First-principles data

Calculations on orthorhombic PbGe9 (Imm2) with SevenNet-l3i5 (machine-learned potential) yield a bulk modulus of 54 GPa. Calculations on trigonal CoAlNi (P3m1) with MACE-MPA-0 (machine-learned potential) yield a bulk modulus of 157 GPa.